Zr3Pt4As4 [I-42m] by PET-OMAD-S (machine-learned potential) => elastic constant C44 46.94 GPa, Poisson's ratio (Hill average) 0.362, longitudinal speed of sound in a polycrystal 3.970 km/s, transverse speed of sound in a polycrystal 1.848 km/s, elastic Debye temperature 226.6 K
BaCd2AuZn [I4mm] by PET-MAD-S 1.6 (machine-learned potential) => elastic constant C44 23.27 GPa, Poisson's ratio (Hill average) 0.360, longitudinal speed of sound in a polycrystal 2.908 km/s, transverse speed of sound in a polycrystal 1.358 km/s, elastic Debye temperature 155.2 K
PtAu2Cu9 [P-3m1] by MACE-MPA-0 (machine-learned potential) => elastic constant C44 44.41 GPa, Poisson's ratio (Hill average) 0.340, longitudinal speed of sound in a polycrystal 4.196 km/s, transverse speed of sound in a polycrystal 2.064 km/s, elastic Debye temperature 290.6 K
Pb4GeTe5 [I4/mmm] by GFN1-xTB (tight binding) => elastic constant C44 13.39 GPa, Poisson's ratio (Hill average) 0.294, longitudinal speed of sound in a polycrystal 4.127 km/s, transverse speed of sound in a polycrystal 2.228 km/s, elastic Debye temperature 242.7 K
LiAgPtSn [F-43m] by LDA => elastic constant C44 61.26 GPa, Poisson's ratio (Hill average) 0.429
TiCo2P2 [P-3m1] by MACE-MPA-0 (machine-learned potential) => elastic constant C44 95.30 GPa, Poisson's ratio (Hill average) 0.297, longitudinal speed of sound in a polycrystal 6.482 km/s, transverse speed of sound in a polycrystal 3.480 km/s, elastic Debye temperature 491.4 K
MnFeZnAl3 [I4/mmm] by PET-OMat-S (machine-learned potential) (remark: doubtful: it relaxed to a cell whose proportions differ from the given one's by over 8%) => elastic constant C44 71.73 GPa, Poisson's ratio (Hill average) 0.351, longitudinal speed of sound in a polycrystal 5.729 km/s, transverse speed of sound in a polycrystal 2.743 km/s, elastic Debye temperature 388.3 K
SrAu2GaSn [I-4m2] by PET-MAD-S 1.6 (machine-learned potential) => elastic constant C44 21.54 GPa, Poisson's ratio (Hill average) 0.384, longitudinal speed of sound in a polycrystal 3.096 km/s, transverse speed of sound in a polycrystal 1.343 km/s, elastic Debye temperature 157.5 K
CdHgBe5S7 [R3m] by PET-OMAD-S+D3(BJ) (machine-learned potential) => elastic constant C44 35.07 GPa, Poisson's ratio (Hill average) 0.289, longitudinal speed of sound in a polycrystal 5.664 km/s, transverse speed of sound in a polycrystal 3.087 km/s, elastic Debye temperature 404.1 K
Cd2HgZnTe4 [R3m] by PET-MAD-S 1.6 (machine-learned potential) => elastic constant C44 11.55 GPa, Poisson's ratio (Hill average) 0.344, longitudinal speed of sound in a polycrystal 3.077 km/s, transverse speed of sound in a polycrystal 1.499 km/s, elastic Debye temperature 155.4 K
ZrAuCd2 [P4/mmm] by PET-OMat-S (machine-learned potential) => elastic constant C44 46.59 GPa, Poisson's ratio (Hill average) 0.387
Al2ScSn [P4/mmm] by PET-OMat-S (machine-learned potential) => elastic constant C44 36.70 GPa, Poisson's ratio (Hill average) 0.317, longitudinal speed of sound in a polycrystal 4.942 km/s, transverse speed of sound in a polycrystal 2.556 km/s, elastic Debye temperature 315.3 K
KLiMg2Bi2 [P4mm] by PET-OMat-S (machine-learned potential) => elastic constant C44 2.51 GPa, Poisson's ratio (Hill average) 0.306
CsKTl2Pb2 [P4mm] by SevenNet-0 (machine-learned potential) => elastic constant C44 3.35 GPa, Poisson's ratio (Hill average) 0.330, longitudinal speed of sound in a polycrystal 1.259 km/s, transverse speed of sound in a polycrystal 0.634 km/s, elastic Debye temperature 60.24 K
FeIr4 [R-3m] by SevenNet-l3i5 (machine-learned potential) => elastic constant C44 77.62 GPa, Poisson's ratio (Hill average) 0.332, longitudinal speed of sound in a polycrystal 4.523 km/s, transverse speed of sound in a polycrystal 2.270 km/s, elastic Debye temperature 315.8 K
BaCoSiO6 [P312] by SevenNet-l3i5 (machine-learned potential) (remark: not the ground state) => elastic constant C44 26.22 GPa, Poisson's ratio (Hill average) 0.354, longitudinal speed of sound in a polycrystal 5.185 km/s, transverse speed of sound in a polycrystal 2.463 km/s, elastic Debye temperature 347.1 K
Hf4ZrN4 [I4/m] by SevenNet-l3i5 (machine-learned potential) => elastic constant C44 94.90 GPa, Poisson's ratio (Hill average) 0.282, longitudinal speed of sound in a polycrystal 5.315 km/s, transverse speed of sound in a polycrystal 2.928 km/s, elastic Debye temperature 412.4 K
Ni3Pb [P63/mmc] by MACE-MPA-0 (machine-learned potential) => elastic constant C44 54.73 GPa, Poisson's ratio (Hill average) 0.330, longitudinal speed of sound in a polycrystal 3.903 km/s, transverse speed of sound in a polycrystal 1.964 km/s, elastic Debye temperature 272.6 K
TiZr4Zn3 [P4/mmm] by PET-OMat-S (machine-learned potential) => elastic constant C44 65.98 GPa, Poisson's ratio (Hill average) 0.346, longitudinal speed of sound in a polycrystal 4.599 km/s, transverse speed of sound in a polycrystal 2.230 km/s, elastic Debye temperature 278.9 K
YGe2TaO8 [I-4] by PET-MAD-S 1.6 (machine-learned potential) => elastic constant C44 69.03 GPa, Poisson's ratio (Hill average) 0.314, longitudinal speed of sound in a polycrystal 6.841 km/s, transverse speed of sound in a polycrystal 3.561 km/s, elastic Debye temperature 540.6 K
SrLaAgAl [F-43m] by HSE06 => elastic constant C44 29.52 GPa, Poisson's ratio (Hill average) 0.285, longitudinal speed of sound in a polycrystal 3.646 km/s, transverse speed of sound in a polycrystal 1.999 km/s, elastic Debye temperature 215.0 K
Cs4Rb2PAs [P-6m2] by PET-OMAD-S (machine-learned potential) => elastic constant C44 4.88 GPa, Poisson's ratio (Hill average) 0.296, longitudinal speed of sound in a polycrystal 2.137 km/s, transverse speed of sound in a polycrystal 1.150 km/s, elastic Debye temperature 109.2 K
In2PSb [I-42d] by PBEsol => elastic constant C44 34.07 GPa, highest zone-centre vibration of the computed cell 307.5 cm⁻¹, Poisson's ratio (Hill average) 0.292, Vickers hardness (empirical estimate) 3.854 GPa, longitudinal speed of sound in a polycrystal 4.028 km/s, transverse speed of sound in a polycrystal 2.182 km/s
SnSi5 [I-4m2] by GFN1-xTB (tight binding) => elastic constant C44 42.09 GPa, Poisson's ratio (Hill average) 0.302, Vickers hardness (empirical estimate) 5.567 GPa, longitudinal speed of sound in a polycrystal 6.518 km/s, transverse speed of sound in a polycrystal 3.468 km/s, elastic Debye temperature 403.4 K